DFT results

| formula | space group | method | enthalpy of formation [eV per atom] |
|---|---|---|---|
| C$_2$H$_7$CuNO$_6$P$_2$ | P2$_1$/c, no. 14 | r2SCAN+rVV10 | -1.0 |
| Hg$_2$Sr$_3$ | P4/mbm, no. 127 | r²SCAN | -0.5 |
| In$_2$AuBaSi | I4mm, no. 107 | r²SCAN | -0.5 |
| VAuI$_6$ | C2/m, no. 12 | r2SCAN+U+rVV10 | -0.3 |